Formula & Symmetry & Method & Excess of the least direct gap over the band gap by HSE06 with spin-orbit coupling [eV] & Narrowing of HSE06's band gap by spin-orbit coupling [eV] \\
\hline
In$_2$PbNa$_2$O$_6$ & C2/m & HSE06 with spin-orbit coupling & 0.12 & -0.02 \\
MgHg4Se5 & I-4m2 & HSE06 with spin-orbit coupling & 0.00 & 0.11 \\
InS & I4/mmm & HSE06 with spin-orbit coupling & 1.04 & 0.00 \\
CsIOF4 & Pnma & HSE06 with spin-orbit coupling & 0.00 & 0.16 \\
wurtzite-stannite HgCu$_2$GeS$_4$ & Pmn2$_1$ & HSE06 with spin-orbit coupling & 0.00 & 0.01 \\
cadmium sulfite & P2$_{1}$/c & HSE06 with spin-orbit coupling & 0.31 & 0.00 \\
Zn3InGaO6 & R3m & HSE06 with spin-orbit coupling & 0.00 & 0.01 \\
Pb2O3 & P21/c & HSE06 with spin-orbit coupling & 0.17 & 0.02 \\
Bi$_2$SrTe$_4$ & R$\bar{3}$m & HSE06 with spin-orbit coupling & 0.00 & 1.03 \\
Cs2BiSb2 & Fmmm & HSE06 with spin-orbit coupling & 0.00 & 0.02 \\
Nb$_2$Tl$_5$S$_4$Br$_9$ & Immm & HSE06 with spin-orbit coupling & 0.04 & 0.05 \\
SnZnCu$_2$Te$_2$Se$_2$ & C2 & HSE06 with spin-orbit coupling & 0.00 & 0.15 \\
GeSiS4 & I-4 & HSE06 with spin-orbit coupling & 0.34 & 0.01 \\
BaMg2Sb2 & P-3m1 & HSE06 with spin-orbit coupling & 0.79 & 0.23 \\
NbNaSe$_2$ & P6$_3$/mmc & HSE06 with spin-orbit coupling & 0.47 & 0.01 \\
AgGaTe2 & I-42d & HSE06 with spin-orbit coupling & 0.00 & 0.23 \\
Bi$_2$O$_2$Se & I4/mmm & HSE06 with spin-orbit coupling & 0.88 & 0.28 \\
BiOS & I4/mmm & HSE06 with spin-orbit coupling & 0.62 & 0.16 \\
PtAs$_2$ & Pa$\bar{3}$ & HSE06 with spin-orbit coupling & 0.72 & -0.02 \\
Bi$_2$MgSr$_2$ & Cmc2$_1$ & HSE06 with spin-orbit coupling & 0.00 & 0.54 \\
Zn$_2$AgBO$_4$ & I$\bar{4}$2m & HSE06 with spin-orbit coupling & 1.01 & 0.03 \\
NbCuCs$_2$Se$_4$ & Fddd & HSE06 with spin-orbit coupling & 0.39 & 0.05 \\
galena (PbS) & Fm-3m & HSE06 with spin-orbit coupling & 0.00 & 0.51 \\
ZrPbO$_4$ & P2/c & HSE06 with spin-orbit coupling & 0.17 & -0.02 \\
Ra$_2$PbAs$_2$O$_8$ & R$\bar{3}$m & HSE06 with spin-orbit coupling & 0.15 & 0.48 \\
chalcopyrite ZnSiAs$_2$ & - & HSE06 with spin-orbit coupling & 0.00 & 0.07 \\
In$_2$PbK$_2$O$_6$ & C2/m & HSE06 with spin-orbit coupling & 0.06 & -0.01 \\
BaGa2I6 & R3 & HSE06 with spin-orbit coupling & 0.09 & 0.12 \\
Bi$_2$TlCs$_3$ & Ibam & HSE06 with spin-orbit coupling & 0.05 & 0.51 \\
WBi$_6$O$_{12}$ & R$\bar{3}$ & HSE06 with spin-orbit coupling & 0.35 & 0.59 \\
HgCu$_2$SiTe$_3$S & Cm & HSE06 with spin-orbit coupling & 0.12 & 0.11 \\
Bi$_3$SbTe$_6$ & R$\bar{3}$m & HSE06 with spin-orbit coupling & 0.08 & 0.63 \\